Computed values

tetragonal TiNiIn<sub>5</sub> (P4/mmm, no. 123) / r2SCAN meta-GGA / mean atomic volume 20 A^3/atom
cubic CaLa<sub>3</sub>Se<sub>4</sub> (Pm-3m, no. 221) / r2SCAN+rVV10 / reflectivity for light of wavelength 450 nm 8 % / reflectivity for light of wavelength 550 nm 18 % / reflectivity for light of wavelength 633 nm 22 % / reflectivity for light of wavelength 650 nm 24 %